Computed values

compound, case, method, remark, "binding energy versus interstitial H 5.8 Å into amorphous HfO2, positive if bound, n-type limit with EF at the a-HfO2 CBM [eV]"
an O vacancy with added H near the interface of amorphous HfO2 on amorphous Al2O3, 0.9 Å into the amorphous HfO2 from interface 1, r2SCAN, one site in one model; its depth differs with its charge; not checked against measurements, 0.66